Simulation summary

According to r2SCAN meta-GGA, Mg5Ag2Ga in #55 has an imaginary part of the dielectric constant due to interband transitions at 0.5 eV of 128, an imaginary part of the dielectric constant due to interband transitions at 0.75 eV of 101, an imaginary part of the dielectric constant due to interband transitions at 1 eV of 76, an imaginary part of the dielectric constant due to interband transitions at 1.25 eV of 54, an imaginary part of the dielectric constant due to interband transitions at 1.5 eV of 39 and an imaginary part of the dielectric constant due to interband transitions at 2 eV of 20.
According to r2SCAN meta-GGA, WNi6Sb in #25 has an imaginary part of the dielectric constant due to interband transitions at 3 eV of 17 and an imaginary part of the dielectric constant due to interband transitions at 5 eV of 8.7.
At the r2SCAN meta-GGA level, SrRh2Zn2B in P4/mmm shows an imaginary part of the dielectric constant due to interband transitions at 0.5 eV of 9.5, an imaginary part of the dielectric constant due to interband transitions at 0.75 eV of 15, an imaginary part of the dielectric constant due to interband transitions at 1 eV of 19, an imaginary part of the dielectric constant due to interband transitions at 1.25 eV of 21, an imaginary part of the dielectric constant due to interband transitions at 1.5 eV of 20 and an imaginary part of the dielectric constant due to interband transitions at 2 eV of 13.
According to r2SCAN meta-GGA, TiGaAl2 in #139 has an imaginary part of the dielectric constant due to interband transitions at 0.5 eV of 22, an imaginary part of the dielectric constant due to interband transitions at 0.75 eV of 14, an imaginary part of the dielectric constant due to interband transitions at 1 eV of 11, an imaginary part of the dielectric constant due to interband transitions at 1.25 eV of 12, an imaginary part of the dielectric constant due to interband transitions at 1.5 eV of 19 and an imaginary part of the dielectric constant due to interband transitions at 2 eV of 21.
According to r2SCAN meta-GGA, Sr2Pt4Sb3As in #115 has an imaginary part of the dielectric constant due to interband transitions at 0.5 eV of 64, an imaginary part of the dielectric constant due to interband transitions at 0.75 eV of 37, an imaginary part of the dielectric constant due to interband transitions at 1 eV of 27, an imaginary part of the dielectric constant due to interband transitions at 1.25 eV of 26, an imaginary part of the dielectric constant due to interband transitions at 1.5 eV of 21 and an imaginary part of the dielectric constant due to interband transitions at 2 eV of 12.
According to r2SCAN meta-GGA, Pd4AuAl in #12 has an imaginary part of the dielectric constant due to interband transitions at 3 eV of 10 and an imaginary part of the dielectric constant due to interband transitions at 5 eV of 5.3.
At the r²SCAN+rVV10 level, Cs3Ag2CaBr9 in #164 shows an imaginary part of the dielectric constant due to interband transitions at 3 eV of 0.05 and an imaginary part of the dielectric constant due to interband transitions at 5 eV of 0.55.
According to r2SCAN meta-GGA, Sr4Pt3Cu in #25 has an imaginary part of the dielectric constant due to interband transitions at 3 eV of 9.2 and an imaginary part of the dielectric constant due to interband transitions at 5 eV of 5.2.
According to r2SCAN meta-GGA, Ta3W in #166 has an imaginary part of the dielectric constant due to interband transitions at 3 eV of 17 and an imaginary part of the dielectric constant due to interband transitions at 5 eV of 16.
According to r2SCAN meta-GGA, SrPt2SnSi in #129 has an imaginary part of the dielectric constant due to interband transitions at 3 eV of 5.4 and an imaginary part of the dielectric constant due to interband transitions at 5 eV of 7.0.
At the r²SCAN+rVV10 level, Pt2TeSe in #160 shows an imaginary part of the dielectric constant due to interband transitions at 0.5 eV of 38, an imaginary part of the dielectric constant due to interband transitions at 0.75 eV of 20, an imaginary part of the dielectric constant due to interband transitions at 1 eV of 21, an imaginary part of the dielectric constant due to interband transitions at 1.25 eV of 26, an imaginary part of the dielectric constant due to interband transitions at 1.5 eV of 19 and an imaginary part of the dielectric constant due to interband transitions at 2 eV of 24.
According to r2SCAN meta-GGA, MgAg3Zn8 in #156 has an imaginary part of the dielectric constant due to interband transitions at 3 eV of 13 and an imaginary part of the dielectric constant due to interband transitions at 5 eV of 3.2.
At the r2SCAN meta-GGA level, CdIn5Ga4 in #123 shows an imaginary part of the dielectric constant due to interband transitions at 0.5 eV of 149, an imaginary part of the dielectric constant due to interband transitions at 0.75 eV of 67, an imaginary part of the dielectric constant due to interband transitions at 1 eV of 57, an imaginary part of the dielectric constant due to interband transitions at 1.25 eV of 37, an imaginary part of the dielectric constant due to interband transitions at 1.5 eV of 34 and an imaginary part of the dielectric constant due to interband transitions at 2 eV of 16.
At the r2SCAN meta-GGA level, LaIrPN in #129 shows an imaginary part of the dielectric constant due to interband transitions at 0.5 eV of 18, an imaginary part of the dielectric constant due to interband transitions at 0.75 eV of 18, an imaginary part of the dielectric constant due to interband transitions at 1 eV of 12, an imaginary part of the dielectric constant due to interband transitions at 1.25 eV of 6.8, an imaginary part of the dielectric constant due to interband transitions at 1.5 eV of 5.0 and an imaginary part of the dielectric constant due to interband transitions at 2 eV of 12.
At the r2SCAN meta-GGA level, Ca2Cu17 in R-3m shows an imaginary part of the dielectric constant due to interband transitions at 3 eV of 9.2 and an imaginary part of the dielectric constant due to interband transitions at 5 eV of 4.3.
At the r2SCAN meta-GGA level, ScPdAg2 in Pmmn shows an imaginary part of the dielectric constant due to interband transitions at 3 eV of 13 and an imaginary part of the dielectric constant due to interband transitions at 5 eV of 7.1.